Simulation summary

| crystal | case | theory | remark | result |
|---|---|---|---|---|
| reaction AlH2(Me-amd)* → AlH(Me-amd)* + H* on Al/Sc-terminated Al3Sc(111) | Me-amd: N,N'-dimethylacetamidinate | rev-vdW-DF2 | this method puts whole depositions too far uphill | reaction energy E$_{rxn}$, non-interacting separate adsorbates -0.71 eV |
| a-SiO$_{2}$ slab with 4.1 surface OH per nm² | reaction [C2H3O2]* + Ru(EtCp)(NC4H4) → EtCp* + [C2H3O2]Ru(NC4H4) (Ru(EtCp)(NC4H4) = (ethylcyclopentadienyl)(pyrrolyl)ruthenium) at a full inhibitor layer of acetic acid (bound by AcOH + OH* → C2H3O2* + H2O; 3.4 per nm²), less one molecule per cell,, 1.45 nm² supercell | optB88-vdW//r2SCAN+rVV10 | not checked against measurements; one patch of a glass that a learned potential made; the slab has a lower form | ΔE$_{rxn}$ (separated reactants → adsorbed products) 0.94 eV; energy of the separated products relative to the separated reactants 2.62 eV |
| amorphous WO$_{3}$ surface bearing 4.1 OH groups per square nanometer, a model of the native oxide on W metal | reaction O-H* + MoOCl4 → O-MoOCl3* + HCl, 1.46 nm² supercell | optB88-vdW//r2SCAN+rVV10 | not checked against measurements; one patch of a glass that a learned potential made | ΔE$_{rxn}$ (separated reactants → adsorbed products) -0.64 eV; energy of the separated products relative to the separated reactants -0.45 eV; E$_{des}$ of the gaseous product 0.19 eV |
| elementary step cyclo[C(CHC)CCCHCHCH]* → cyclo[C(CC)CCCHCHCH]* + H* on the Mo(321) surface | - | rev-vdW-DF2 | not checked against measurements | reaction energy E$_{rxn}$, non-interacting separate adsorbates -0.19 eV |
| elementary step CH$_{3}$CHCH$_{2}$* + * → CH$_{2}$CHCH$_{2}$* + H* on θ-CuAl$_{2}$(001) with Al termination | - | rev-vdW-DF2 | not checked against measurements | reaction energy E$_{rxn}$, non-interacting separate adsorbates 0.24 eV |
| scission of surface-bound Ir(C$_{2}$H$_{4}$)$_{2}$ into surface-bound Ir(C$_{2}$H$_{4}$) and C$_{2}$H$_{4}$ on the Al/Ir termination of IrAl(110) | - | optB88-vdW//rev-vdW-DF2 | this method puts whole depositions too far uphill | reaction energy E$_{rxn}$, non-interacting separate adsorbates -0.05 eV |
| a-SiCN:H with 39 at.% H (modeled as Si$_{36}$N$_{22}$C$_{28}$H$_{54}$) | reaction Si-H + HF → Si-F + H2 of one molecule with one Si-H bond, for one reaction site picked to give a low-energy transition state, where H bonded to 1 Si is displaced from Si bonded to 1 H, 2 N and 1 C, breaking a 1.5 Å bond | r2SCAN+rVV10 | this method missed its lab check on reaction energies; the glass is a bond-switching model | ΔE$_{r}$ (free gas + empty glass → reacted glass + free gaseous byproduct, < 0 if favorable) -1.65 eV |
| the reaction TiH(N(CH3)2)2Cl* → Ti(N(CH3)2)2Cl* + H* on Al-terminated Al3Ti(110) | - | rev-vdW-DF2 | this method puts whole depositions too far uphill | reaction energy E$_{rxn}$, non-interacting separate adsorbates 0.28 eV |
| scission of a ring bond in cyclo[C(CHC)CHCHCHCH]*, yielding CHCHCHC(CH)CHC*, on Rh(111) | - | optB88-vdW//rev-vdW-DF2 | not checked against measurements | reaction energy E$_{rxn}$, non-interacting separate adsorbates 0.66 eV |
| reaction Hf(N(CH3)2)2(NH3)* → Hf(N(CH3)2)(NH3)* + N(CH3)2* on Hf/N-terminated HfN(100) | - | r2SCAN+rVV10//rev-vdW-DF2 | this method puts whole depositions too far uphill; the program warned about an electronic state | reaction energy E$_{rxn}$, non-interacting separate adsorbates 1.18 eV |
| SiCl$_{2}$N(CH$_{3}$)$_{2}$(ads) → N(CH$_{3}$)$_{2}$(ads) + SiCl$_{2}$(ads) on CoSi$_{2}$(111) with Si termination | - | optB88-vdW//rev-vdW-DF2 | not checked against measurements | reaction energy E$_{rxn}$, non-interacting separate adsorbates 0.43 eV |
| a-Si$_{3}$N$_{4}$ with an areal density of 4.3 per nm² for NH$_{2}$ and 4.3 per nm² for NH | reaction [C5H7O2]* + HfI4 → I* + [C5H7O2]HfI3 at a full inhibitor layer of acetylacetone (enol) (bound by Hacac + NH2* → C5H7O2* + NH3; 3.4 per nm²), 1.16 nm² supercell | HSE06-D3(BJ)//r2SCAN+rVV10 | not checked against measurements; its edge-sharing tetrahedra may be unusually reactive; one patch of a glass that a learned potential made; the slab has a lower form | ΔE$_{rxn}$ (separated reactants → adsorbed products) -1.02 eV; energy of the separated products relative to the separated reactants -0.53 eV |